[r2SCAN] rhombohedral PbMgF6 (space group #148), (11-20) surface plane, 10.6 Å thick film: ionization potential = 9.7 eV
[PBEsol] tetragonal GaCoRuV (space group #99): elastic stiffness c12 = 223.9 GPa, elastic stiffness c13 = 154.4 GPa, elastic stiffness c33 = 281.7 GPa, elastic stiffness c44 = 102.9 GPa, largest atomic spin magnetic moment = 0.646 μ_B, Hill-averaged Poisson ratio = 0.331
[PBEsol] monoclinic Pd10VTa (space group #12): N(E) within ~0.4 eV of E_F = 0.806 states/eV per atom, spin polarization around the Fermi energy = 17.78 %, largest atomic spin magnetic moment = 0.884 μ_B, energy relative to the composition-weighted average of VPd5 and TaPd5 in their Cmmm forms = -0.170 meV atom⁻¹
[HSE06] monoclinic AuSr6N (space group #12), Sr_i× center, 32-atom host supercell: N(E) within ~0.4 eV of E_F = 0.618 states/eV per atom
[HSE06+D3(BJ)] WReSe4 (space group Pmmn), sheet, 1 layer: computed VBM–CBM gap = 0.0 eV
[r2SCAN] monoclinic Ag2SiTe3 (space group #9): m_h* (harmonic average over directions) = 0.209 m₀
[vdW-DF-cx] Ir2Ni (space group I4/mmm): average volume per atom = 13 A^3/atom
[r2SCAN+rVV10] tetragonal ordered ScAs0.5Sb0.5 (space group #123): N(E) within ~0.4 eV of E_F = 0.134 states/eV per atom
[HISS] HfZr4C5 (space group I4/mmm), (110) surface, 9.3 Å film (remark: doubtful: it includes the strain energy of another functional's geometry): surface energy per unit area = 1.8 J/m^2
[PBEsol] ZrCd (space group P4/nmm), (101) surface, 8.7 Å film: surface energy per unit area = 1.5 J/m^2
[r2SCAN] YAuO2 (space group R-3m): computed VBM–CBM gap = 3.0 eV
[r2SCAN] monoclinic Nb2S (space group #12), (100) surface plane, 20.4 Å thick film: average distance from each atom to its closest neighbor = 2.553 angstrom, extent of the slab's atomic coordinates along the surface normal = 18.43 angstrom, shortest interatomic distance = 2.495 angstrom
[PBEsol] trigonal CdAgLaP2 (space group #156), Mg_Ag center, substituted fraction x = 1/9: computed maximum gap around the Fermi energy = 0.575 eV, computed ε(lowest unoccupied) − ε(highest occupied) = 0.000 eV
[r2SCAN+D3(BJ)-ATM] monoclinic cupric selenate (space group #15), Nb_Se center, substituted fraction x = 1/6: ΔE_sub = -5.3 eV
[r2SCAN+SOC] tetragonal ordered Hf0.75Ti0.25Ir3 (space group #123), C_i× center, 32-atom host supercell: N(E) within ~0.4 eV of E_F = 0.531 states/eV per atom
[PBEsol] orthorhombic ordered In0.4Al0.6P0.6As0.4 (space group #44), (010) surface plane, 8.1 Å thick film: ionization potential = 5.2 eV